Calculated properties

clean Mo(110), N atom (bonded to 2 H and C, and to Mo of the surface) of intact adsorbed MeNH2, surface coverage 0.89 nm⁻² | RPBE ΔSCF on r²SCAN+rVV10 geometries (remark: not checked against measurements) | core-level N 1s binding-energy shift (relative to N bonded to 2 H and C in gaseous MeNH2, after adding the adsorbate-free surface's work function): -0.62 eV
periclase (magnesia), Os-for-Mg substitution, charge -1, spin 1/2, about D4h symmetry, nucleus: Mg with 6 O at 2.07 to 2.16 Å, 2.94 Å from the atom with the most spin, mean of 8 alike | r²SCAN on HSE06 geometries (remark: the isotropic part lacks core polarization) | isotropic part of the ²⁵Mg hyperfine tensor: -1.01 MHz | axial component b of the ²⁵Mg hyperfine tensor (A∥ = A_iso + 2b): -0.17 MHz
amorphous In-Ga-Zn oxide (In:Ga:Zn = 1:4:1), Ga atom (bonded to 5 O; 3.35 Å from the defect) at interstitial H (charge -1; as H on metal; nearest metals Ga at 1.7 Å, Zn at 1.8 Å, Ga at 2.8 Å, Ga at 3.0 Å and Ga at 3.1 Å) | r2SCAN meta-GGA (remark: not checked against measurements; a learned potential made the glass; usually not the lowest form at this charge; without the cell's charged background, about 0.2 eV higher per unit of positive charge; with the core hole its sign may differ) | ΔEB(Ga 1s, initial state) with respect to the pristine-film Ga average: -0.32 eV | initial-state chemical shift of the Ga 1s XPS binding energy from the same atom's defect-free value: -0.09 eV
tungsten interstitial in amorphous W₃₆Si₁₄N₅₀, seeded in the largest open-volume sites and relaxed, site-averaged | RPBE on r²SCAN geometries (remark: the same calculation in r2SCAN missed its lab check; a learned potential made the glass; an estimate, as the glass settled further at some sites; other atoms move most in some hops; single hops understate the barrier to diffusion) | dissolution energy at the saddle point of the lowest-barrier hop, relative to bulk W: 2.52 eV